Calculated properties

Formula & Symmetry & Theory & Electron effective mass [m₀] \\
\hline
Mg2Hg2SeTe3 & P-4m2 & r²SCAN & 0.11 \\
GaPTe$_{2}$Se$_{2}$ & P1, #1 & GGA-PBEsol & 0.64 \\